DFT results

HSE06 predicts that the (C$_{\mathrm{Si}}$–F$_{\mathrm{C}}$) defect complex in 4H-SiC (hk pair with h on the Si sublattice and k on the C sublattice, net magnetic moment 1 μB when the charge is 0 and 0 μB when it is -1) (remark: such barriers missed their lab check, and real ones can be far lower) has a classical barrier to electron trapping by the defect in charge state 0, from configuration-coordinate curves of 0.02 eV and a ΔE$_{b}$ for e⁻ capture (Marcus), initial charge state 0 of 0.03 eV. r²SCAN predicts that Ir$_{\mathrm{Ti}}$ in tetragonal SrTiO$_{3}$ (total spin moment of 1 μB in the 0 charge state and 0 μB in the -1 charge state) (remark: the carrier changes its orbital on the way; depends on the cell's size; may include a distortion of the host itself; such barriers missed their lab check, and real ones can be far lower) has a classical barrier to electron trapping by the defect in charge state 0, from configuration-coordinate curves of 0.06 eV, a ΔE$_{b}$ for e⁻ capture (Marcus), initial charge state 0 of 0.06 eV and a ΔE$_{b}$ for h⁺ capture (Marcus), initial charge state -1 of 0.14 eV. HSE06 predicts that N$_{\mathrm{i}}$ in Hf1 O4 Zr1 (Pc, monoclinic) (spin-polarized, total moment 0 μB at charge state +3 and 1 μB at charge state +2, not the lowest-energy structure but a metastable one at charge state +2) (remark: the carrier changes its orbital on the way; one vibration describes it poorly; the host also self-traps holes; such barriers missed their lab check, and real ones can be far lower) has a ΔE$_{b}$ for hole capture, q = +2 (classical, from potential energy curves along the configuration coordinate) of 0.07 eV. r²SCAN gives Ge$_{\mathrm{La}}$ in hexagonal La$_{2}$O$_{3}$ (P$\bar{3}$m1, trigonal) (total spin moment of 0 μB in the -1 charge state and 1 μB in the -2 charge state) (remark: one charge is never the lowest (negative U); one vibration describes it poorly; the host also self-traps holes; such barriers missed their lab check, and real ones can be far lower) a ΔE$_{b}$ for hole capture, q = -2 (classical, from potential energy curves along the configuration coordinate) of 1.97 eV. r²SCAN predicts that the (Ge$_{\mathrm{Si}}$–Se$_{\mathrm{Si}}$) defect complex in diamond cubic Si (Fd$\bar{3}$m, cubic) (total spin moment of 1 μB in the +1 charge state and 0 μB in the 0 charge state) (remark: from an extrapolated curve; such barriers missed their lab check, and real ones can be far lower) has a classical barrier to electron trapping by the defect in charge state +1, from configuration-coordinate curves of 0.72 eV. r²SCAN gives Sr$_{\mathrm{Hf}}$ in o-HfO$_{2}$ (Pca2$_{1}$, orthorhombic) (total spin moment of 0 μB in the 0 charge state and 1 μB in the -1 charge state) (remark: one charge is never the lowest (negative U); such barriers missed their lab check, and real ones can be far lower) a ΔE$_{b}$ for hole capture, q = -1 (classical, from potential energy curves along the configuration coordinate) of 0.44 eV. r²SCAN predicts that As$_{\mathrm{Zn}}$ in wurtzite ZnO (P6$_{3}$mc, hexagonal) (total spin moment of 1 μB in the +2 charge state and 0 μB in the +1 charge state) (remark: one charge is never the lowest (negative U); one vibration describes it poorly; from an extrapolated curve; such barriers missed their lab check, and real ones can be far lower) has a classical barrier to electron trapping by the defect in charge state +2, from configuration-coordinate curves of 0.01 eV, a ΔE$_{b}$ for e⁻ capture (Marcus), initial charge state +2 of 0.00 eV and a ΔE$_{b}$ for h⁺ capture (Marcus), initial charge state +1 of 0.14 eV. r²SCAN predicts that Mn on Al's site in wurtzite AlN (P63mc) (net spin 2 μB at charge +2 and 3 μB at charge +1) (remark: the carrier changes its orbital on the way; such barriers missed their lab check, and real ones can be far lower) has a ΔE$_{b}$ for hole capture, q = +1 (classical, from potential energy curves along the configuration coordinate) of 0.01 eV and a ΔE$_{b}$ for h⁺ capture (Marcus), initial charge state +1 of 0.01 eV. HISS predicts that the (v$_{\mathrm{Ga}}$–H$_{\mathrm{i}}$) defect complex in zinc-blende GaAs (F$\bar{4}$3m, cubic) (total spin moment of 2 μB in the 0 charge state and 1 μB in the -1 charge state) (remark: the spin is unsure; the carrier changes its orbital on the way; from an extrapolated curve; such barriers missed their lab check, and real ones can be far lower) has a ΔE$_{b}$ for hole capture, q = -1 (classical, from potential energy curves along the configuration coordinate) of 0.03 eV. HISS gives v$_{\mathrm{La}}$ in rhombohedral perovskite LaAlO$_{3}$ (total spin moment of 2 μB in the -1 charge state and 1 μB in the -2 charge state) (remark: from an extrapolated curve; such barriers missed their lab check, and real ones can be far lower) a classical barrier to electron trapping by the defect in charge state -1, from configuration-coordinate curves of 2.16 eV, a ΔE$_{b}$ for e⁻ capture (Marcus), initial charge state -1 of 2.22 eV, a ΔE$_{b}$ for hole capture, q = -2 (classical, from potential energy curves along the configuration coordinate) of 0.01 eV and a ΔE$_{b}$ for h⁺ capture (Marcus), initial charge state -2 of 0.02 eV. HISS predicts that Ni$_{\mathrm{Ti}}$ in anatase (TiO$_{2}$) (total spin moment of 1 μB in the -1 charge state and 2 μB in the -2 charge state) (remark: a lower electronic state was found; the host also self-traps holes; from an extrapolated curve; such barriers missed their lab check, and real ones can be far lower) has a ΔE$_{b}$ for hole capture, q = -2 (classical, from potential energy curves along the configuration coordinate) of 0.05 eV. HSE06 predicts that Mn on Zr's site in monoclinic ZrO2 (P21/c) (net spin 3 μB at charge 0 and 4 μB at charge -1) (remark: from an extrapolated curve; such barriers missed their lab check, and real ones can be far lower) has a classical barrier to electron trapping by the defect in charge state 0, from configuration-coordinate curves of 0.83 eV. HSE06 gives P on N's site next to interstitial F in wurtzite GaN (P63mc) (net spin 0 μB at charge +3 and 1 μB at charge +2, in a metastable form at charge +2) (remark: it has rearranged away from the named sites; one charge is never the lowest (negative U); from an extrapolated curve; such barriers missed their lab check, and real ones can be far lower) a classical barrier to electron trapping by the defect in charge state +3, from configuration-coordinate curves of 0.00 eV, a ΔE$_{b}$ for e⁻ capture (Marcus), initial charge state +3 of 0.01 eV and a ΔE$_{b}$ for h⁺ capture (Marcus), initial charge state +2 of 0.46 eV. r²SCAN gives F$_{\mathrm{O}}$ in cubic Y$_{2}$O$_{3}$ (spin-polarized, total moment 1 μB at charge state 0 and 0 μB at charge state -1, not the lowest-energy structure but a metastable one at charge state 0) (remark: it has rearranged away from the named sites; such barriers missed their lab check, and real ones can be far lower) a classical barrier to electron trapping by the defect in charge state 0, from configuration-coordinate curves of 0.00 eV and a ΔE$_{b}$ for e⁻ capture (Marcus), initial charge state 0 of 0.00 eV. r²SCAN predicts that P$_{\mathrm{O}}$ in β-Ga$_{2}$O$_{3}$ (C2/m, monoclinic) (O site with 3 Ga ligands, mean bond length 1.91 Å, net spin moment 0 μB when the charge is +1 and 1 μB when it is 0, metastable geometry at charge +1) (remark: a lower electronic state was found; one charge is never the lowest (negative U); one vibration describes it poorly; from an extrapolated curve; such barriers missed their lab check, and real ones can be far lower) has a classical barrier to electron trapping by the defect in charge state +1, from configuration-coordinate curves of 0.40 eV and a ΔE$_{b}$ for e⁻ capture (Marcus), initial charge state +1 of 0.16 eV. r²SCAN predicts that the (C$_{\mathrm{O}}$–v$_{\mathrm{O}}$) defect complex in α-Al$_{2}$O$_{3}$ (spin-polarized, total moment 0 μB at charge state +2 and 1 μB at charge state +1, not the lowest-energy structure but a metastable one at charge state +2) (remark: a lower electronic state was found; the carrier changes its orbital on the way; one vibration describes it poorly; such barriers missed their lab check, and real ones can be far lower) has a ΔE$_{b}$ for hole capture, q = +1 (classical, from potential energy curves along the configuration coordinate) of 0.10 eV.